{"formula": "MnFe2Pd4Pt5 intermetallic", "sg": "Pmm2, No. 25", "case": "with the lattice vectors of MnFe2Pd4Ni5", "xc": "TPSS", "magnetic moment [μB per atom]": 1.05}
{"formula": "lead calcium titanium oxide PbCaTi2O6", "sg": "P4/mmm, No. 123", "xc": "PBEsol+U", "calculated energy band gap [eV]": 1.91}
{"formula": "barium titanium tin oxide Ba2TiSnO6", "sg": "P4/mmm, No. 123", "case": "+1.5% uniaxial deformation along [110]", "xc": "rigid-ion Morse (force field)", "strain-induced change in total energy [meV atom⁻¹]": 2.157, "uniaxial stress (tension positive) [GPa]": 3.405}
{"formula": "Hg4ZnS2Se3", "sg": "Imm2, No. 44", "xc": "Stillinger-Weber (force field)", "remark": "without LO-TO splitting", "highest phonon wavenumber at q = 0 (without LO–TO splitting) [cm-1]": 408}
{"formula": "gold bismuth gallium oxide Au2BiGaO4", "sg": "P-3m1, No. 164", "xc": "GGA-PBEsol", "formation energy [eV/atom]": -0.84}
{"formula": "Mo4S3Se5", "sg": "P3m1, No. 156", "xc": "PBE0@PBE", "calculated lowest direct band-gap energy E_dir [eV]": 2.392}
{"formula": "Ge2SiN4", "sg": "Pm", "xc": "PBE+D3(BJ)", "electron band mass [m_0]": 0.38}
{"formula": "Li2Cr3TeO8", "sg": "R-3m, No. 166", "xc": "revTPSS", "largest local magnetic moment (spin contribution) [μ_B]": 2.708}
{"formula": "In6PAs5", "sg": "P3m1, No. 156", "case": "biaxial ε∥ = +1.2%, (0001) plane", "xc": "HSE", "calculated energy band gap [eV]": 0.35}
{"formula": "Ga5P2As3", "sg": "I-4m2, No. 119", "case": "-0.5% uniaxial deformation along [100]", "xc": "GGA-PBE", "atomic volume [Å3/atom]": 22.5}
{"formula": "PbGeO2", "sg": "P4/nmm, No. 129", "case": "with the lattice vectors of SnGeO2", "xc": "HSE03", "calculated lowest direct band-gap energy E_dir [eV]": 2.134}
{"formula": "CsCuCl3 (caesium copper trichloride)", "sg": "C222_1, No. 20", "xc": "GGA-PBEsol", "mh* (harmonic average over directions) [m_0]": 2.159}
{"formula": "Fe2Co2PdNi3 intermetallic", "sg": "Pmm2, No. 25", "case": "biaxial ε∥ = +2%, (001) plane", "xc": "GGA-PBEsol", "magnetic moment [μB per atom]": 1.39}
{"formula": "MgLi intermetallic", "sg": "R-3m, No. 166", "xc": "r2SCAN+rVV10", "DOS within ~0.2 eV of EF [states/eV per atom]": 0.371, "average Fermi velocity [10⁵ m/s]": 9.385}
{"formula": "Fe3Rh intermetallic", "sg": "R-3m, No. 166", "xc": "MACE-MPA-0 (machine-learned potential)", "lowest ω_opt(Γ) (< 0 if imaginary) [cm-1]": 98.11}
{"formula": "magnesium ruthenium oxide MgRuO3", "sg": "R-3, No. 148", "xc": "LDA", "magnetic moment [μB per atom]": 0.07}